First-principles data

crystal; space group; system; functional; remark; result
As1 Cd2 P1 Te6; No. 8; -; PET-OMat-S (machine-learned potential); doubtful: it includes the strain energy of another functional's geometry; energy of formation -0.04 eV per atom
Ge1 S1 Sn1 Te1(11-20) surface; No. 160; thickness t = 8.3 Å; HSE06@PBE; -; computed band gap 1.08 eV